Calculated properties

Crystal; Space group; Theory; Result
LiTl2NbS4; Fddd; r²SCAN+rVV10; "electrons per atom (filled shells, Tl 6s) 1.9; band centre from the valence band top (filled shells, Tl 6s) -3.77 eV; electrons per atom (filled shells, Tl 6p) 0.8; electrons per atom (filled shells, Nb 4d) 3.9; electrons per atom (filled shells, S 3p) 4.6; band centre from the valence band top (filled shells, S 3p) -1.62 eV"
Rb₂AsCl₃F₂; P1̄, no. 2; r²SCAN+rVV10; "electrons per atom (filled shells, Rb 4p) 6.0; band centre from the valence band top (filled shells, Rb 4p) -9.21 eV; electrons per atom (filled shells, As 4s) 1.7; band centre from the valence band top (filled shells, As 4s) -8.19 eV; electrons per atom (filled shells, As 4p) 1.5; band centre from the valence band top (filled shells, As 4p) -4.77 eV"
Cs₂PoF₇; C2/c, no. 15; r2SCAN; "electrons per atom (filled shells, Cs 5p) 6.0; band centre from the valence band top (filled shells, Cs 5p) -5.45 eV; electrons per atom (filled shells, Po 6p) 1.2; band centre from the valence band top (filled shells, Po 6p) -4.91 eV; electrons per atom (filled shells, F 2p) 5.6; band centre from the valence band top (filled shells, F 2p) -2.52 eV"
TaPo₂Cl₆; P1̄, no. 2; r²SCAN+rVV10; "electrons per atom (filled shells, Ta 5d) 3.2; electrons per atom (filled shells, Po 6p) 3.6; band centre from the valence band top (filled shells, Po 6p) -2.50 eV; electrons per atom (filled shells, Cl 3p) 5.4; band centre from the valence band top (filled shells, Cl 3p) -3.15 eV"
Rb2TlGaBr4; P2/m; r²SCAN+rVV10; "electrons per atom (filled shells, Rb 4p) 6.0; band centre from the valence band top (filled shells, Rb 4p) -9.71 eV; electrons per atom (filled shells, Tl 6s) 2.0; band centre from the valence band top (filled shells, Tl 6s) -3.36 eV; electrons per atom (filled shells, Tl 6p) 0.8; electrons per atom (filled shells, Ga 4s) 2.0"
Na₄PuMo₄O₁₆; I4₁/a, no. 88; r²SCAN+U; "electrons per atom (filled shells, O 2p) 4.8; band centre from the valence band top (filled shells, O 2p) -1.98 eV"
SrAg₄Al₆; P6̄m2, no. 187; r2SCAN; "electrons per atom (filled shells, Ag 4d) 9.7; band centre from the Fermi level (filled shells, Ag 4d) -6.08 eV; electrons per atom (filled shells, Al 3p) 2.4; band centre from the Fermi level (filled shells, Al 3p) -3.63 eV"
K₈SnSb₄; Fd3̄m, no. 227; r²SCAN+rVV10; "electrons per atom (filled shells, K 3p) 6.0; band centre from the valence band top (filled shells, K 3p) -14.52 eV; electrons per atom (filled shells, Sn 5s) 1.4; band centre from the valence band top (filled shells, Sn 5s) -7.11 eV; electrons per atom (filled shells, Sn 5p) 2.5; electrons per atom (filled shells, Sb 5s) 1.7"